{"compound": "hydroxylated monoclinic ZrO2(-111), with 4.5 bridging OH per nm²", "system": "surface Zr atom (bonded to 6 O, and to N of the adsorbate; 1.5 Å below the adsorbate-free surface's top heavy atom) beside the adsorbed product of the step O-Hf(NEtMe)3* + H2O → O-Hf(NEtMe)2(OH)* + HNEtMe (earlier: Hf(NEtMe)4 binds at O-H and loses NEtMe as HNEtMe), coverage 0.75 per nm²", "method": "r2SCAN ΔSCF on r2SCAN+rVV10 geometries", "remark": "its lab check passed, but had no case like this; the product may have lower forms; less sure for a transition metal in a compound", "EB(Zr 3d5/2) − EB(substrate Zr 3d5/2) [eV]": -0.06, "ΔBE_initial(Zr 3d5/2) vs. substrate peak [eV]": -0.06, "final-state (screening) contribution to the Zr 3d5/2 binding energy shift from the substrate line [eV]": 0.00}